Calculated properties

Within PBE0-1/3, ZnHfN2 (R-3m) is found to have a theoretical band gap of 3.56 eV.
Within r2SCAN meta-GGA, AlScIn2N4 (No. 10) (remark: without LO-TO splitting) is found to have a highest zone-center phonon frequency of 659 cm⁻¹.
CaAl2Te4 (No. 97) was studied in PBEsol+D3(BJ), where its formation energy equals -0.72 eV per atom.
Ru2NiCu (No. 166) was studied in HSE06 hybrid DFT, where its formation energy equals 0.32 eV per atom.
Within HSE06 hybrid DFT, Mg3Cu2In (No. 123) is found to have a formation energy of -0.11 eV per atom.
Within DFT (PBEsol), TiAlNb2O8 (No. 21) (remark: doubtful: it relaxed to a cell whose proportions differ from the given one's by over 8%) is found to have a volume of 11.8 Å³ per atom.
Within r2SCAN meta-GGA, Ca2NiPtGa (No. 44) (under 4.5 GPa) (remark: without LO-TO splitting) is found to have a highest zone-center phonon frequency of 249 cm⁻¹.
Cd2Zn3S2Se3 (No. 44) (-2.25% [010] uniaxial strain) was studied in r2SCAN+rVV10, where its theoretical smallest direct gap equals 1.471 eV.
Cu2SiS3 (No. 44) was studied in HSE06 hybrid DFT, where its bulk modulus equals 79 GPa.
V4CrMn (No. 123) was studied in optB86b-vdW, where its volume equals 12.2 Å³ per atom.
Within SevenNet-0 (machine-learned potential), La3YIn4O12 (No. 6) is found to have a shear modulus (Hill average) of 50.69 GPa, a Young's modulus (Hill average) of 135.4 GPa, a highest zone-centre vibration of the computed cell of 562.3 cm⁻¹, an energy of mixing from LaInO3 and YInO3 in the Pnma structure of 4.511 meV/atom, a Poisson's ratio (Hill average) of 0.335 and a longitudinal speed of sound in a polycrystal of 5.504 km/s.
Within DD-r2SCANH, InGa4P2As3 (R3m) (at 2 GPa) is found to have a theoretical smallest direct gap of 1.644 eV.